CdZn5S4Se2 (P3m1, trigonal), under 1 GPa pressure
functional: HSE06
calculated E_gap: 2.55 eV

Sr2H4SeS3 (Cm), -3% uniaxial strain along [001], other dimensions held
functional: evGW0@PBEsol
calculated E_gap: 5.28 eV

AlB2PAs2 (Imm2), -1% uniaxial strain along [010]
functional: WC
calculated E_gap: 0.58 eV

NbMo5 (Cmmm)
functional: PBEsol+DMFT
calculated E_gap: 0.00 eV

NaGaAs (sodium gallium arsenide) (C2/m, monoclinic), +1.12% shear, axes [001] and [010]
functional: HSE06
calculated E_gap: 0.64 eV

Ag2CdSnSe2Te2 (Fmm2, orthorhombic)
functional: HISS
calculated E_gap: 0.66 eV

HfZrRuN3 (hafnium zirconium ruthenium nitride) (P3m1, trigonal)
functional: HSE06
calculated E_gap: 0.00 eV

CaRhN (calcium rhodium nitride) (P4_2/mmc, tetragonal)
functional: r2SCAN
calculated E_gap: 0.00 eV